[transition-state theory on optB88-vdW//r2SCAN+rVV10] distorted cubic TaN(100), bare, reaction Ta(NMe2)5 → Ta(NMe2)4* + NMe2* (Ta(NMe2)5 = pentakis(dimethylamido)tantalum) at a full inhibitor layer of acetic acid (bound by AcOH → C2H3O2* + ½ H2; 5.2 per nm²), 1.54 nm² cell, gas at 10 Pa (remark: not checked against measurements; from a constrained structure, not a true saddle; its electronic state is in doubt; the final products' energy is unknown; the ideal slab's distortion is peculiar to this cell; with estimated vibrations): log10 of the net rate per site in s⁻¹, ignoring competing reactions (150 °C) = -47.2, log10 of the net rate per site in s⁻¹, ignoring competing reactions (250 °C) = -39.3, log10 of the net rate per site in s⁻¹, ignoring competing reactions (350 °C) = -33.8
[transition-state theory on rev-vdW-DF2//r2SCAN+rVV10] OH-terminated amorphous HfO2 (6.7 OH nm⁻²), reaction O-[C5H10F3Si]* + Hf(NMe2)4 → O-Hf(NMe2)3* + [C5H10F3Si]NMe2 (Hf(NMe2)4 = tetrakis(dimethylamido)hafnium) at a full inhibitor layer of (dimethylamino)dimethyl(3,3,3-trifluoropropyl)silane (bound by SiMe2(C2H4CF3)(NMe2) + H* → SiC5H10F3* + C2H7N; 1.7 per nm²), less one molecule per cell,, 1.19 nm² cell, gas at 10 Pa (remark: not checked against measurements; an unconfirmed saddle; one patch of a glass that a learned potential made; the separated products may be too high; with estimated vibrations): log10 of the net rate per site in s⁻¹, ignoring competing reactions (150 °C) = -11.2, log10 of the net rate per site in s⁻¹, ignoring competing reactions (250 °C) = -10.6, log10 of the net rate per site in s⁻¹, ignoring competing reactions (350 °C) = -10.1